Simulation summary

| formula | functional | remark | adatom binding energy relative to the free atom (negative = bound) [eV] |
|---|---|---|---|
| single Ru adatom on Cu(100) with Ge in a quarter of its top layer | PBEsol | the same calculation in r2SCAN+rVV10 missed its lab check on metal adatoms; the adatom is metastable, as it's lower once it enters or rearranges the surface; functionals disagree on its spin; the added element's arrangement is assumed | -4.693 |
| single W adatom on one layer of pseudomorphic Mo on Ru(0001) | r²SCAN+rVV10 | this method missed its lab check on metal adatoms; the added element's arrangement is assumed | -6.630 |
| single Cu adatom on a pseudomorphic Cu bilayer on the Rh(111) surface | PBEsol | the same calculation in r2SCAN+rVV10 missed its lab check on metal adatoms; the added element's arrangement is assumed | -3.111 |
| a single Mo adatom on Ta(100) | r²SCAN+rVV10 | this method missed its lab check on metal adatoms | -5.683 |
| a single Co adatom on one layer of pseudomorphic Ni on Co(0001) | RPBE | the same calculation in r2SCAN+rVV10 missed its lab check on metal adatoms; the added element's arrangement is assumed | -2.965 |
| a single Mo adatom on W(110) with Bi in a quarter of its top layer | r²SCAN+rVV10 | this method missed its lab check on metal adatoms; the adatom is metastable, as it's lower once it enters or rearranges the surface; the added element's arrangement is assumed | -4.017 |
| single Co adatom on the Mo(110) surface | r²SCAN+rVV10 | this method missed its lab check on metal adatoms; functionals disagree on its spin | -4.222 |